When rock-salt calcium telluride (Fm-3m) is calculated with PBEsol, the a is 6.292 angstrom, the density is 4.472 g/cm³, the average nearest-neighbor distance is 3.146 angstrom, the shortest Te nearest-neighbour distance is 3.146 angstrom and the maximum first-shell Te–neighbour separation r_max is 3.146 angstrom. Experiment gives it a = 6.34 Å (rock-salt, 298 K) and a density of 4.33 g/cm³ (B1). We ran PBEsol on TiSi2C3 (I-4m2) (+3% biaxial strain in the (001) plane) and found that its second-order elastic constant C13 is 128.1 GPa, its second-order elastic constant C33 is 261.1 GPa, its second-order elastic constant C44 is 86.90 GPa, its E(ε) − E(0) is 19.50 meV atom⁻¹, its average in-plane stress (tensile positive) is 9.061 GPa and its VRH Poisson's ratio is 0.283.